When tetrakis(dimethylamido)molybdenum adsorbed on a full inhibitor layer of bis(dimethylamino)dimethylsilane (bound by SiMe2(NMe2)2 → SiC6H17N2* + ½ H2; 2.0 per nm²), less one molecule per cell, on bare (110) face of molybdenum (1.54 nm² supercell) is calculated with r2SCAN+rVV10 (remark: not checked against measurements; the inhibitors move aside, over an unknown barrier), the energy of molecular adsorption, with negative values meaning bound is -1.71 eV.

When a superlattice of alternating rutile TiO2 and SnO2 layers in the (100) orientation (alternating slabs of 5 and 1 cation planes, no applied stress, P2, directions indexed on the ideal rutile cell) is calculated with GGA-PBEsol (remark: the same calculation in r2SCAN+rVV10 missed its lab check; the rutile cell can't hold a distortion that may lower it; functionals disagree on whether it's polar; the cell is polar, so this may be a frozen ferroelectric's response; undoped rutile TiO2 comes out much too soft), the ω_soft (E ∥ a) is 181 1/cm, the soft-mode frequency along the b axis is 153 1/cm, the soft TO mode frequency for E ∥ c is 88 1/cm, the a-axis soft-mode contribution normalized to the a-axis ionic dielectric constant is 0.20, the ratio of the soft-mode dielectric strength to the ionic permittivity along b is 0.37 and the fractional soft-mode contribution to ε_ion along c is 0.58.

We ran TASK on r2SCAN geometries on heavily Zr-doped In2O3 (Ia-3) with 3.12% substitution on the In sublattice (9.5×10²⁰ cm⁻³) (ordered neutral dopants, site CN = 6 (O neighbors), undoped-host lattice (r2SCAN), site sym. 2, w/o SOC) (remark: not checked against measurements; another form is close in energy, and other methods may prefer it) and found that its ΔEV on doping (host-core aligned) is -0.056 eV, its spectral weight PKm(k) of the valence band edge state is 94 %, its Zr contribution to the valence band maximum is 0.0 %, its doping-induced conduction band edge shift (aligned at the host cores) is 0.013 eV, its unfolded spectral weight of the conduction band minimum is 98 % and its Zr character at the bottom of the conduction band is 0.5 %.

When the gas-phase dissociative ionization e⁻ + SiMe2(NH2) → SiMe(NH2)⁺ + CH3 + 2 e⁻ is calculated with B2GP-PLYP-D3(BJ)//ωB97X-D3(BJ) (remark: not checked against measurements), the thermodynamic energy threshold E_thr at 0 K is 9.87 eV.

When the reaction H2(g) + Cl* → H* + HCl(g) (exchange with a surface group; the two bonds swap partners) at a surface Sn atom next to Ge on Cl-covered Ge(001)-2×1 (2.56 nm² cell) is calculated with ωB97M-V//r2SCAN+rVV10 with a CCSD(T) cluster correction (remark: not checked against measurements), the activation barrier from the adsorbed state is 1.98 eV, the apparent activation energy (TS relative to the separated reactants) is 1.93 eV, the reverse reaction barrier relative to the adsorbed product state is 1.50 eV and the ΔE‡_overall, largest rise from any state to a subsequent one, desorption step included is 1.98 eV.

We ran transition-state theory on r2SCAN+rVV10 on MoO2Cl2 adsorbed on a full inhibitor layer of hexamethyldisilazane (bound by SiMe3(NHSiMe3) → Si2C6H18N* + ½ H2; 1.7 per nm²), less one molecule per cell, on bare TiN(100) surface (1.78 nm² supercell) (remark: not checked against measurements; its electronic state is in doubt; with estimated vibrations) and found that its Arrhenius Ea for molecular desorption at 400 °C is 4.95 eV, its log10 of the desorption prefactor of the molecularly adsorbed species in s⁻¹ at 400 °C is 19.1, its base-10 logarithm of the rate constant for desorption of the intact molecule in s⁻¹ at 250 °C is -28.6, its base-10 logarithm of the rate constant for desorption of the intact molecule in s⁻¹ at 400 °C is -17.9 and its base-10 logarithm of the rate constant for desorption of the intact molecule in s⁻¹ at 550 °C is -11.2.

When the gas-phase dissociative ionization e⁻ + Pt(CO)2(NCMe) → Pt(CO)2 + MeCN⁺ + 2 e⁻ (NCMe: acetonitrile) is calculated with B2GP-PLYP-D3(BJ)//ωB97X-D3(BJ) (remark: not checked against measurements), the thermodynamic energy threshold E_thr at 0 K is 12.52 eV.

We ran transition-state theory on HSE06-D3(BJ)//r2SCAN+rVV10 on the reaction O-[C3H9Si]* + Zr(NMe2)4 → O-Zr(NMe2)3* + [C3H9Si]NMe2 (Zr(NMe2)4 = tetrakis(dimethylamido)zirconium) at a full inhibitor layer of (dimethylamino)trimethylsilane (bound by SiMe3(NMe2) + H* → SiC3H9* + C2H7N; 2.8 per nm²), less one molecule per cell, on amorphous SiO2 with 4.1 OH per 100 Å² of surface (supercell area 1.45 nm², p_gas = 10 Pa) (remark: not checked against measurements; one patch of a glass that a learned potential made; the slab has a lower form; with estimated vibrations) and found that its log10 k_fwd (k_fwd in s⁻¹, adsorbed reactant) at 250 °C is -14.0.

We ran DD-PBE0 on V_O in a-In-Ga-Zn-O (In:Ga:Zn = 3:1:2) (168-atom supercell, sample 6) (remark: a learned potential made the glass; not checked against measurements; corrected for the glass's own relaxation; a lower path may be missing) and found that its macroscopic migration barrier, highest saddle on the easiest long-range path minus deepest-site energy, q = +2 is 1.43 eV.

When the band of the bend of GeH bonded to two Ge and Si (mixed with the bend of GeH bonded to Ge and two Si; 2 modes per cell) on Si0.5Ge0.5(100), with OH on each dimer's Si and H on its Ge, on alternate sides of the row (cell area 1.2 nm²) is calculated with r2SCAN+rVV10 (remark: one random arrangement of the alloy), the harmonic vibrational frequency (intensity-weighted average) is 556 1/cm and the ν̃_harm with H replaced by ²H is 399 1/cm.

When the reaction TiI* → Ti* + I* on Si-terminated C54-TiSi2(111) precovered with 8.8 Si per nm² (surface cell area 1.36 nm²) is calculated with harmonic transition-state theory on rev-vdW-DF2 (remark: this method missed its lab check on clean surfaces' barriers; no saddle was found on the path), the log10(kf/s⁻¹) at 200 °C is 3.5, the log10(kf/s⁻¹) at 300 °C is 5.2, the log10(kf/s⁻¹) at 400 °C is 6.4 and the log10 of the reverse rate constant in s⁻¹ at 300 °C, per site at unit coverages is 11.8.

When the reaction Ru(cymene)(tmm)(g) + 19 O2(g) → Ru(s) + 14 CO2(g) + 10 H2O(g) (cymene: p-cymene, tmm: trimethylenemethane) is calculated with rev-vdW-DF2 (remark: this method missed its lab check, putting depositions too far uphill), the ΔE_rxn (electronic) is -78.77 eV, the ΔG_rxn (200 °C, each gas at 1 bar) is -80.71 eV, the ΔG_rxn (300 °C, each gas at 1 bar) is -81.21 eV and the ΔG_rxn (400 °C, each gas at 1 bar) is -81.71 eV.

We ran PBE0-D3(BJ) on gaseous B(iBu)3 and found that its dipole moment μ is 0.45 D, its energy of the highest-lying occupied molecular orbital is -7.80 eV, its theoretical H-L gap is 7.36 eV, its vibrational zero-point energy is 970.2 kJ/mol, its standard entropy S° at 298 K is 545 J/(mol K) and its harmonic IR peak position of the most intense band is 3114 1/cm.

When the decomposition of adsorbed cyclo[C(CH2CH3)(SiH3)CHCHCHCH] to adsorbed cyclo[C(CH2CH3)(SiH2)CHCHCHCH] and adsorbed H on Si-terminated IrSi(011) (cell axes b < a < c) is calculated with RPBE//rev-vdW-DF2 (remark: not checked against measurements), the reaction energy with each species adsorbed separately is -1.32 eV.

When a Si–vacancy defect pair (Si_Hf–V_Hf) in monoclinic hafnium oxide (#14) (charge -3, spin 1/2, about C1 symmetry, nucleus: O with 3 Hf at 2.05 to 2.15 Å, 2.56 Å from the atom with the most spin) is calculated with r2SCAN on HSE06 geometries (remark: in a test radical the isotropic part was over 25% off the all-electron value), the isotropic ¹⁷O hyperfine constant A_iso is -19.1 MHz and the anisotropic part b of the ¹⁷O hyperfine interaction (A∥ = a_iso + 2b) is -14.8 MHz.

When an asymmetric 52-degree grain boundary with boundary planes (-8 -3 1) and (4 1 1) in theta-phase CuAl2 is calculated with RPBE (remark: not checked against measurements), the excess energy of the grain boundary per unit area is 0.49 J/m2.